DFT results

Calculations on hexagonal RuPt$_2$CoGe$_2$ [No. 187] with MS1 yield a calculated band gap of 0.0 eV.
Calculations on BaBi2Sc2O7 [R32] with hybrid DFT (HSE06) yield a lattice constant a of 5.851 Å, a lattice constant c of 24.92 Å, a density of 5.105 g/cm³ and a mean distance to the nearest neighbour of 2.053 Å.
Calculations on cubic HfRh$_3$B [No. 221] with DFT (r2SCAN) yield a volume of 14 Å³ per atom.
With PET-MAD-S 1.6 (machine-learned potential), we obtain for hexagonal Zr$_6$GeSb$_2$ [No. 189] (ordering with P$\bar{6}$2m symmetry, 42% of pairs unlike) an energy of formation of -0.7 eV per atom.